First-principles data

Crystal	Space group	Functional	Remark	Energy of mixing ΔE_mix (reference states: BaSrHf2O6 and BaSrTi2O6, both in space group I-42m) [meV per atom]
BaSrHfTiO6	I-4, #82	LDA+U	doubtful: it includes the strain energy of another functional's geometry	4.78